According to DFT-r2SCAN, the (100) surface of YFeIrSi2 (I-4m2) (4.0 Å film) has a surface energy of 1.89 J/m².
At the PET-OMat-S (machine-learned potential) level, the (11-20) surface of Cd2Zn2S3Te (R3m) (4.0 Å film) shows a surface energy of 0.13 J/m².
According to DFT-PBEsol, a (11-20)-oriented Cs2LiIrBr6 surface (No. 164) (11.2 Å thick film) has a surface energy of 0.16 J/m².
According to DFT-r2SCAN, a (110)-oriented TiV2 surface (No. 139) (8.6 Å thick film) has a surface energy of 2.34 J/m².
At the DFT-HSE06 level, a (100)-oriented MgPt2Al surface (No. 139) (10.2 Å thick film) (remark: doubtful: it includes the strain energy of another functional's geometry) shows a surface energy of 1.53 J/m².
According to mBEEF, the (11-20) surface of TiCo2Al2 (R3m) (8.2 Å film) (remark: doubtful: it includes the strain energy of another functional's geometry) has a surface energy of 1.48 J/m².
At the DFT-PBEsol level, a (11-20)-oriented Ti4SnN2O surface (No. 187) (4.6 Å thick film) shows a surface energy of 2.06 J/m².
At the PET-OMat-S (machine-learned potential) level, a (11-20)-oriented LaZrNi2Ge2 surface (No. 164) (8.3 Å thick film) shows a surface energy of 1.39 J/m².
At the HSE12s level, a (100)-oriented MgTi2Pt2 surface (No. 127) (3.8 Å thick film) (remark: doubtful: it includes the strain energy of another functional's geometry) shows a surface energy of 1.94 J/m².
According to DFT-PBEsol, a (100)-oriented Zr2PdH2 surface (No. 139) (7.9 Å thick film) has a surface energy of 1.93 J/m².
At the DFT-HSE06 level, the (100) surface of Hf4Se (I-42d) (16.5 Å film) (remark: doubtful: it includes the strain energy of another functional's geometry) shows a surface energy of 1.68 J/m².
According to r2SCAN+rVV10, a (10-11)-oriented Ta5Nb2Co6 surface (No. 166) (8.4 Å thick film) (remark: doubtful: it includes the strain energy of another functional's geometry) has a surface energy of 3.49 J/m².
According to DFT (LDA), a (001)-oriented Hf2TiNi2 surface (No. 71) (12.6 Å thick film) (remark: doubtful: it includes the strain energy of another functional's geometry) has a surface energy of 2.35 J/m².
At the DFT-r2SCAN level, a (100)-oriented Fe2PdAl2B2 surface (No. 65) (4.3 Å thick film) shows a surface energy of 2.58 J/m².
At the r2SCAN+D3(BJ) level, a (110)-oriented ScZrRuAg surface (No. 99) (9.0 Å thick film) shows a surface energy of 1.81 J/m².
At the r2SCAN+D4 level, the (111) surface of K2Po (Fm-3m) (4.8 Å film) (remark: doubtful: it includes the strain energy of another functional's geometry) shows a surface energy of 0.17 J/m².
According to HISS, a (001)-oriented CaAs2 surface (No. 62) (10.4 Å thick film) (remark: doubtful: it includes the strain energy of another functional's geometry) has a surface energy of 0.73 J/m².
At the EAM (force field) level, a (001)-oriented β-TiCu4 surface (19.2 Å thick film) shows a surface energy of 1.64 J/m².
At the DFT (LDA) level, the (010) surface of Pb3SnSe4 (C2/m) (4.3 Å film) (remark: doubtful: it includes the strain energy of another functional's geometry) shows a surface energy of 0.34 J/m².
According to PET-MAD-S 1.6 (machine-learned potential), a (100)-oriented Cu2InAlS4 surface (No. 121) (8.1 Å thick film) has a surface energy of 1.00 J/m².
At the DFT (LDA) level, a (100)-oriented YScSb surface (No. 129) (8.6 Å thick film) (remark: doubtful: it includes the strain energy of another functional's geometry) shows a surface energy of 1.40 J/m².
According to DFT (LDA), the (11-20) surface of MgCdTe2 (R3m) (4.6 Å film) (remark: doubtful: it includes the strain energy of another functional's geometry) has a surface energy of 0.37 J/m².
At the DFT-PBEsol level, a (10-10)-oriented Pd2AgZn6 surface (No. 189) (19.2 Å thick film) shows a surface energy of 1.32 J/m².
At the DFT-PBEsol level, a (11-20)-oriented ScSb surface (No. 194) (6.1 Å thick film) shows a surface energy of 1.23 J/m².